first intermediate in the aqueous cleavage of the Si-H bond of SiH(GeH3)(OH)-H (a cluster model of SiGe) by OH⁻, 3 further explicit waters, etchant at 1 mol/L, associative path; at this point: adduct
functional: ωB97M-V/SMD//B3LYP-D4
Si-H WBO (bond to leaving group): 0.85
IAO net charge q(Si) of the central atom: 1.12 e
q<sub>IAO</sub>(leaving H): -0.22 e

first intermediate in the aqueous cleavage of the Si-H bond of SiH(CH3)2-H (a cluster model of hydrogen-rich SiC or SiCO) by F⁻, 3 further explicit waters, etchant at 1 mol/L, associative path; at this point: adduct
functional: ωB97M-V/SMD//B3LYP-D4
remark: a structure keeps a stray imaginary mode
Si-H WBO (bond to leaving group): 0.77
IAO net charge q(Si) of the central atom: 1.07 e
q<sub>IAO</sub>(leaving H): -0.29 e
Wiberg bond order (WBO) of the new silicon–fluorine bond: 0.18

second transition state in the aqueous cleavage of the Si-H bond of Si(GeH3)3-H (a cluster model of SiGe) by OH⁻ with N(CH3)4⁺, 3 further explicit waters, etchant at 1 mol/L, its parts already together, associative path; at this point: Si-H breaks and H transfer
functional: ωB97M-V/SMD//B3LYP-D4
Si-H WBO (bond to leaving group): 0.14
IAO net charge q(Si) of the central atom: 0.56 e
q<sub>IAO</sub>(leaving H): -0.28 e

second transition state in the aqueous cleavage of the Si-H bond of Si(SiH3)2F-H (a cluster model of silicon) by NH2O⁻, 3 further explicit waters, etchant at 1 mol/L, associative path; at this point: Si-O forms
functional: ωB97M-V/SMD//B3LYP-D4
Si-H WBO (bond to leaving group): 0.78
IAO net charge q(Si) of the central atom: 0.95 e
q<sub>IAO</sub>(leaving H): -0.26 e
Wiberg bond index of the forming Si–O bond: 0.10